Simulation summary

| Compound | Symmetry | Case | Method | Remark | Solution energy without ZPE correction [eV] | Dissolution energy including zero-point vibrational energy [eV] |
|---|---|---|---|---|---|---|
| tetragonal Ti2N | P42/mnm | sulfur interstitial defect, most stable site, S replaces N and kicks it off its lattice site, S bonded to 6 Ti, displaced N off-lattice, S from H2S releasing H2 | r2SCAN | not checked against measurements; the lowest interstitial has a host atom off its site, which may take a high barrier to reach; in the undisturbed crystal it would dissolve less, bind to vacancies more strongly and perhaps move faster | 0.06 | 0.00 |